B2 LuAu [Pm-3m], (110) surface, 10.0 Å film
functional: r²SCAN
remark: doubtful: it includes the strain energy of another functional's geometry
surface energy γ: 1.17 J m-2